DFT results

Calculations on a neutral vacancy on the sulfur sublattice (V(S)) (site 1 of 4) in pseudo-hollandite TlCr5S8 (28-atom cell) with GGA-PBEsol (remark: not the ground state; doubtful: it relaxed to a cell whose proportions differ from the given one's by over 8%) yield a calculated electronic gap between occupied and empty levels of 0.000 eV. Calculations on Br substituting for P in zinc-blende GaP in F-43m (1 in 16) with GGA-PBEsol yield a substitution energy of 2.17 eV. With r²SCAN+SOC, we obtain for the (100) surface of orthorhombic Ba3Sr2Ca in Cmmm (9.9 Å film) (remark: doubtful) a D(E) averaged from about 0.2 eV below to about 0.2 eV above EF of 1.388 states/eV per atom. With GGA-PBEsol, we obtain for the (11-20) surface of Ir2CoAl in P3m1 (4.1 Å film) a D(E) averaged from about 0.2 eV below to about 0.2 eV above EF of 1.288 states/eV per atom, a spin polarization P close to the Fermi level of -15.40 % and a highest spin moment of any atom of 1.530 μB.